formula	symmetry	case	experiment	functional	formation energy [eV atom⁻¹]
SrZrO$_3$	P6$_3$/mmc	-	SrZrO3 (Pnma): formation enthalpy -1767.3 kJ/mol, or -3.6634 eV/atom (298 K)	r²SCAN	-3.31
Mn$_3$Pt$_2$Se$_8$	C2/m	-	-	r²SCAN	-0.62
NbVO5	P42/m	-	-	r²SCAN	-2.54
YAu$_3$O$_6$	C2/c	-	-	r2SCAN+rVV10	-1.16
LaPO$_4$	Cmcm	NM calculation	LaPO4 (monoclinic, P21/c): formation enthalpy -3.3036 eV/atom (298 K)	r2SCAN+rVV10	-3.32
KAl$_2$TaO$_6$	C2/m	-	-	r²SCAN	-3.08
Si2B2O7	C2	no spin	-	r²SCAN	-2.50
Bi$_2$Ti$_4$O$_{11}$	C2/c	-	-	r2SCAN+U+rVV10	-2.76